Computed values

[r²SCAN+rVV10] Ni3Mo5Si6N12F12 [Pm]: cell volume per atom = 11 Å³ per atom
[a photovoltaic cell's simulation (drift-diffusion, with HSE06's gap and AMSET on r²SCAN's bands)] Ba3InAsP2 [Cmce], light: sun, lifetime: 1, gap: HSE06, bands: semilocal: solar cell efficiency = 11.0 %, open-circuit voltage under solar illumination = 0.54 V, Isc per watt of incident sunlight = 294 mA/W, fill factor under solar illumination = 70 %
[r2SCAN] LaGd4Y3O8Te2F4 [P4mm]: shear elastic modulus = 48 GPa, Young's modulus E = 124 GPa
[linear response in r²SCAN] CuNb2BSe2 [P3m1], spin-orbit: if heavy: electron-phonon coupling constant λ = 0.22
[HSE06] Be3TeSe2 [Cc], temperature: 300: phonon thermal conductivity in the direction of highest conductivity at 300 K from HSE06 Boltzmann transport calculations = 45.24 W/m·K, orientation-averaged phonon thermal conductivity at 300 K excluding phonon-isotope scattering (BTE with the HSE06 hybrid functional) = 68.43 W/m·K, four-phonon scattering fraction for heat-carrying phonons at 300 K (BTE, HSE06) = 5.3 %, phonon mean free path at 50% cumulative lattice thermal conductivity at 300 K (BTE, HSE06) = 221.4 nm, HSE06 lattice thermal conductivity in the a direction at 300 K from the phonon BTE = 44.16 W/m·K, κph,b (300 K, HSE06 BTE) = 39.10 W/m·K
[r2SCAN] LiGa2Al [P4/mmm]: shear elastic modulus = 37 GPa, Young's modulus E = 92 GPa
[Boltzmann equation in r²SCAN, with Ag's mass set to 197] AgCu2TaTe4 [P-42m], temperature: 300, mass of: Ag, mass: 197.0: κl,avg (300 K, BTE, r2SCAN, mass of one element modified) = 2.81 W/m·K, phonon thermal conductivity κph in the highest-κ direction at 300 K, from the Boltzmann equation with r2SCAN and a modified mass for one element = 3.08 W/m·K, lattice thermal conductivity along the least conductive direction at 300 K (BTE, r2SCAN, one element's atomic mass modified) = 2.26 W/m·K, ratio of maximum to minimum directional lattice thermal conductivity at 300 K from the Boltzmann transport equation with r2SCAN and an altered atomic mass for one element = 1.36, isotopically pure average lattice thermal conductivity at 300 K (r2SCAN, BTE, one element's mass changed) = 2.83 W/m·K, mean phonon Γ/ω at 300 K (r2SCAN BTE, atomic mass of one species altered) = 1.64 %
[r²SCAN+D4, from the Fermi surface] PtTe [R-3m]: direction-averaged plasma frequency = 6.14 eV
[TASK] AgThNTe [P4/nmm]: calculated direct–fundamental bandgap difference (TASK) = 0.05 eV
[r2SCAN] Ca3Fe2O7 [Cmc2_1] (remark: the magnetic order is undecided): maximum local magnetic moment = 3.14 μB, magnetization = 0.00 T, abs(P(EF)) = 0.00 %, FM stabilisation energy against the most favourable competing order = -1 meV per magnetic atom
[r2SCAN] Ca3Mg2Al4Si4P2 [P-3m1]: bulk modulus B = 65 GPa
[anisotropic Eliashberg theory in r²SCAN] ScW2N4 [Pnnm]: anisotropic Migdal–Eliashberg critical temperature Tc calculated with r²SCAN = 12.2 K